4H-silicon carbide (P6₃mc), substitutional S on the C site paired with substitutional O on the C site, 4H polytype, charge 0, on the C site with 4 Si at 1.89 Å and the C site with 4 Si at 1.88 to 1.90 Å, atom: Si with 1 O at 1.67 Å, 2 C at 1.88 to 1.91 Å, 2 Si at 2.32 to 2.62 Å and 1 S at 2.58 Å, 1.7 Å from the defect; r2SCAN meta-GGA; ground-state q_Bader(Si) 1.91 e; Δq_Bader(Si) relative to the pristine bulk -0.83 e